DFT results

diffusion of the Si vacancy along the coherent interface of C54 TiSi2(001) with O-terminated α-quartz SiO2(0001), 1:1 surface cell match, 0.1° rotation, SiO₂ strained by -2.9% and -3.4%, a < b < c setting by PBEsol (remark: the same calculation in r2SCAN missed its lab check; an idealized interface) -> segregation energy from the same defect in bulk TiSi2 (negative if bound) -2.61 eV
diffusion of the Si vacancy along the (131) twin boundary in C54 TiSi2, cell setting with a < b < c by RPBE (remark: not checked against measurements) -> segregation energy from the same defect in bulk TiSi2 (negative if bound) -1.17 eV